At the hybrid DFT (HSE06) level, monoclinic NpScK2Te4 (P2/m, No. 10) shows a calculated band gap of 1.4 eV.
According to DFT (r2SCAN), orthorhombic MnAgLa2Se5 (Cmcm, No. 63) has a bulk modulus of 66 GPa.
According to r2SCAN+rVV10, Ba2AlBiAs (P21/m) has a band centre from the Fermi level (filled shells, Bi 6p) of -2.59 eV, an electrons per atom (filled shells, As 4s) of 1.7, a band centre from the Fermi level (filled shells, As 4s) of -10.57 eV, an electrons per atom (filled shells, As 4p) of 4.6 and a band centre from the Fermi level (filled shells, As 4p) of -2.36 eV.
According to DFT (r2SCAN), tetragonal InAuSr2 (P4/mmm, No. 123) has an interband ε2 (3 eV) of 5.6 and an interband ε2 (5 eV) of 3.7.
According to r2SCAN+rVV10, monoclinic SnTl4S4 (P2_1/c, No. 14) has a mean Bader charge (Tl) of 0.58 e, a mean Bader charge (Sn) of 1.56 e and a mean Bader charge (S) of -0.97 e.
According to r2SCAN+U+rVV10, triclinic MnCoKCl6 (P1, No. 1) has a distance to the next valence band of its spin of 0.23 eV.
According to r2SCAN shifted to the HSE06 gap, LiBiCdF6 (P-31c) has a refractive index at long wavelengths of 1.63, an electronic permittivity of 2.66, a refractive index at 589 nm of 1.65, a birefringence at long wavelengths of 0.004, a birefringence at 589 nm of 0.003 and a Abbe number of 42.
According to DFT (r2SCAN), orthorhombic ZnAgCu (Imm2, No. 44) has a width of hyperbolic range of 0.00 eV and a mean interband ε2 from 800 to 2500 nm of 18.
According to hybrid DFT (HSE06), cubic ZnYb2Se4 (Fd-3m, No. 227) has a calculated least direct gap of 1.18 eV.
According to DFT (r2SCAN), tetragonal SnCo5Mn2B2 (P4/mbm, No. 127) has a magnetisation of 1.10 T and a spin polarisation at Fermi level of -12 %.
At the r2SCAN shifted to the HSE06 gap level, monoclinic IrK2O4 (C2/m, No. 12) shows a refractive index at long wavelengths of 2.31, an electronic permittivity of 5.32, a refractive index at 589 nm of 2.32, a birefringence at long wavelengths of 0.648, a birefringence at 589 nm of 0.777 and an onset of direct absorption at 1 per μm of 1.62 eV.
According to DFT (r2SCAN), Hf6SnC (R-3) has a unscreened plasma energy of free electrons of 2.45 eV, a least unscreened plasma energy over polarisations of 2.29 eV, a lowest plasmon of 16.60 eV, a sunlight absorbed by an opaque piece of 48 %, a daylight through a 10 nm film of 25 % and a width of hyperbolic range of 0.00 eV.
According to DFT (r2SCAN), orthorhombic IrMg4Sr (Pmma, No. 51) has a bulk modulus of 41 GPa.
According to DFT (r2SCAN), the 119Sn nuclear gamma resonance (NGR) spectrum of orthorhombic SnBa2Ge2 (Cmmm, No. 65) has an isomer shift against CaSnO3 or SnO2 (Sn) of 2.44 mm/s, a quadrupole splitting (Sn) of 2.33 mm/s, a field gradient Vzz (Sn) of -25.9 ×10²¹ V/m² and a field gradient's asymmetry (Sn) of 0.73.
At the DFT (r2SCAN) level, rhombohedral Zr3Sc5N8 (R-3m, No. 166) shows a nearest neighbours (Sc–N) of 2.26 Å and a nearest neighbours (Zr–N) of 2.26 Å.
At the DFT (r2SCAN) level, tetragonal Ga7ZnSr2 (P-4m2, No. 115) shows a states at the Fermi level of 0.26 per eV per atom.
At the r2SCAN+rVV10 level, monoclinic C5H8Cl3GaN2 (C2/c, No. 15) shows an energy of formation of -0.4 eV per atom.
At the DFT (r2SCAN) level, tetragonal Ga8CoEr2 (P4/mmm, No. 123) shows a mean Bader charge (Er) of 1.39 e, a mean Bader charge (Co) of -0.57 e and a mean Bader charge (Ga) of -0.28 e.
At the r2SCAN+rVV10 level, CoVS3 (P21/m) shows a bulk over shear modulus of 1.39, a longitudinal sound speed of 5.99 km/s, a transverse sound speed of 3.63 km/s, a mean sound speed of 4.01 km/s, a Debye temperature of 480 K and a minimum lattice thermal conductivity of 1.2 W/(m K).
At the r2SCAN+rVV10 level, orthorhombic BiSr2BaNa3As2 (Amm2, No. 38) shows a volume of 30 Å³ per atom.
According to hybrid DFT (HSE06), CsFeCr2O8 (P-3) has a calculated band gap of 3.3 eV.
At the DFT (r2SCAN) level, SrS3O9 (P21) shows a nearest neighbours (S–O) of 1.44 Å and a nearest neighbours (Sr–O) of 2.56 Å.
According to r2SCAN+rVV10, orthorhombic ordered SbTe0.5Se2.5 (Cmcm, No. 63) has a mean Bader basin volume (Sb) of 23.2 Å³, a mean Bader basin volume (Te) of 25.2 Å³ and a mean Bader basin volume (Se) of 34.3 Å³.
At the DFT (r2SCAN) level, cubic GaCuFeTi (F-43m, No. 216) shows an energy of formation of -0.2 eV per atom.